First-principles data

Formula & Case & Functional & Remark & Thermodynamically stable charge state with the Fermi level at the Si valence band maximum [e] & Defect charge state with the Fermi level at the Si conduction band edge [e] \\
\hline
interstitial H near the SiO₂/Si(111) interface & 5.3 Å from interface 2 in a-SiO₂, bonded to 1 O for q = +1 and to 1 Si for q = -1 & HISS & one site in one model; shallow levels aren't counted & 1 & -1 \\
interstitial H near the interface of HfO2/SiO2 on Si(110) & 0.1 Å into the amorphous SiO2 from interface 3, the second interface of SiO2 with HfO2, bonded to 1 O at charge +1, bonded to 2 Hf at charge -1 & r²SCAN & one site in one model; shallow levels aren't counted & 1 & -1 \\